Simulation summary

A N vacancy (V_N) in Sr2(CN2)Cl2 (C2/m) was studied in the study of a defect in DD-RSH-CAM (on r2SCAN's structures), where its E_C − E_D of the anion vacancy (DD-RSH-CAM) equals 1.74 eV, its defect acceptor level above the VBM (DD-RSH-CAM) equals 6.06 eV and its DD-RSH-CAM energy separation between the deepest defect level and the nearer of the VBM and CBM equals 1.74 eV.
Within the study of a defect in DD-RSH-CAM (on r2SCAN's structures), Br vacancy in K2SrBr4 (I-42d) is found to have an E_C − E_D of the anion vacancy (DD-RSH-CAM) of 1.22 eV, a defect acceptor level above the VBM (DD-RSH-CAM) of 6.59 eV and a DD-RSH-CAM energy separation between the deepest defect level and the nearer of the VBM and CBM of 1.22 eV.